First-principles data

Crystal & Symmetry & Case & Functional & Remark & Result & experiment \\
\hline
Cd2Hg3Te6Zn & P3m1 & P3m1-ordered, unlike-pair fraction 30% & LDA & doubtful: it includes the strain energy of another functional's geometry & formation energy -0.17 eV/atom & - \\
NbSSe & P-6m2 & P-6m2 order with 5% unlike pairs & PBE+D3(BJ) & - & volume 19.9 Å³/atom & - \\
Co3GeRuSi3 & R3 & (0001)-plane biaxial strain: -0.75% & PBEsol & - & strain normal to the (0001) plane 0.627 % & - \\
zinc-blende ZnS & F-43m & (001)-plane biaxial strain: +1.6% & PBE & - & electron effective mass 0.18 m_e & unstrained ZnS (cubic, F-43m): electron mass = 0.34 m_e \\